With r2SCAN+rVV10 and r2SCAN, we obtain for AgCu2NbSe4 (space group P-42m) (remark: signs depend on the cell's orientation) a piezoelectric constant e14 of -0.07 C m⁻² and a piezoelectric constant e36 of -0.10 C m⁻².
Calculations on KYP4O12 (space group P21) with r2SCAN (remark: signs depend on the cell's orientation) yield a piezoelectric constant e14 of -0.12 C m⁻², a piezoelectric constant e16 of 0.06 C m⁻², a piezoelectric constant e21 of -0.11 C m⁻², a piezoelectric constant e22 of -0.35 C m⁻², a piezoelectric constant e23 of 0.12 C m⁻² and a piezoelectric constant e25 of -0.21 C m⁻².
Calculations on Ga2TiO5 (space group P21) with r2SCAN (remark: signs depend on the cell's orientation) yield a piezoelectric constant e34 of -0.03 C m⁻² and a piezoelectric constant e36 of -0.01 C m⁻².
Calculations on Ba2LaInO5 (space group Cmc21) with r2SCAN (remark: signs depend on the cell's orientation) yield a piezoelectric constant e15 of 0.15 C m⁻², a piezoelectric constant e24 of -0.12 C m⁻², a piezoelectric constant e31 of 0.00 C m⁻², a piezoelectric constant e32 of 0.30 C m⁻² and a piezoelectric constant e33 of 0.16 C m⁻².
With r2SCAN, we obtain for chalcopyrite MgSiAs2 (remark: signs depend on the cell's orientation) a piezoelectric constant e14 of 0.10 C m⁻² and a piezoelectric constant e36 of 0.18 C m⁻².
Calculations on Ba3Fe2TeO9 (space group P63mc) with r2SCAN+U and HSE06 (remark: signs depend on the cell's orientation) yield a piezoelectric constant e15 of -0.46 C m⁻², a piezoelectric constant e31 of -0.35 C m⁻² and a piezoelectric constant e33 of -0.45 C m⁻².
Calculations on Li2MnSnS4 (space group Pc) with r2SCAN and HSE06 (remark: signs depend on the cell's orientation) yield a piezoelectric constant e31 of -0.02 C m⁻², a piezoelectric constant e32 of 0.01 C m⁻², a piezoelectric constant e33 of 0.00 C m⁻² and a piezoelectric constant e35 of 0.11 C m⁻².
With r2SCAN+U and HSE06, we obtain for SrCrIrO6 (space group P312) (remark: signs depend on the cell's orientation) a piezoelectric constant e14 of -0.16 C m⁻² and a piezoelectric constant e22 of 0.19 C m⁻².
Calculations on ZnBe2Se3 (space group Cc) with r2SCAN (remark: signs depend on the cell's orientation) yield a piezoelectric constant e31 of -0.09 C m⁻², a piezoelectric constant e32 of -0.11 C m⁻², a piezoelectric constant e33 of 0.18 C m⁻² and a piezoelectric constant e35 of 0.00 C m⁻².
Calculations on γ-CaP2O6 with r2SCAN (remark: signs depend on the cell's orientation) yield a piezoelectric constant e31 of -0.11 C m⁻², a piezoelectric constant e32 of 0.18 C m⁻², a piezoelectric constant e33 of 0.03 C m⁻² and a piezoelectric constant e35 of 0.07 C m⁻².
Calculations on C2H3InO5 (space group I-42d) with r2SCAN+rVV10 and r2SCAN (remark: signs depend on the cell's orientation) yield a piezoelectric constant e14 of -0.07 C m⁻² and a piezoelectric constant e36 of -0.15 C m⁻².
With r2SCAN+U and HSE06, we obtain for MnInCr2O6 (space group P1) (remark: signs depend on the cell's orientation) a piezoelectric constant e31 of -0.10 C m⁻², a piezoelectric constant e32 of 0.02 C m⁻², a piezoelectric constant e33 of -0.93 C m⁻², a piezoelectric constant e34 of -0.36 C m⁻², a piezoelectric constant e35 of 0.02 C m⁻² and a piezoelectric constant e36 of 0.01 C m⁻².
With r2SCAN+U and HSE06, we obtain for MnV(P2O7)2 (space group P1) (remark: signs depend on the cell's orientation) a piezoelectric constant e11 of 0.07 C m⁻², a piezoelectric constant e12 of 0.34 C m⁻², a piezoelectric constant e13 of 0.10 C m⁻², a piezoelectric constant e14 of -0.02 C m⁻², a piezoelectric constant e15 of 0.16 C m⁻² and a piezoelectric constant e16 of 0.18 C m⁻².
With r2SCAN, we obtain for SrCaTi2N4 (space group P4mm) (remark: signs depend on the cell's orientation) a piezoelectric constant e15 of -1.12 C m⁻², a piezoelectric constant e31 of -0.15 C m⁻² and a piezoelectric constant e33 of 0.17 C m⁻².
Calculations on Dy3GaO6 (space group Cmc21) with r2SCAN (remark: signs depend on the cell's orientation) yield a piezoelectric constant e15 of 0.34 C m⁻², a piezoelectric constant e24 of 0.22 C m⁻², a piezoelectric constant e31 of -0.03 C m⁻², a piezoelectric constant e32 of -0.18 C m⁻² and a piezoelectric constant e33 of 0.25 C m⁻².
With r2SCAN, we obtain for Li2In2SiS6 (space group Cc) (remark: signs depend on the cell's orientation) a piezoelectric constant e11 of 0.17 C m⁻², a piezoelectric constant e12 of -0.04 C m⁻², a piezoelectric constant e13 of -0.06 C m⁻², a piezoelectric constant e15 of 0.08 C m⁻², a piezoelectric constant e24 of 0.16 C m⁻² and a piezoelectric constant e26 of -0.16 C m⁻².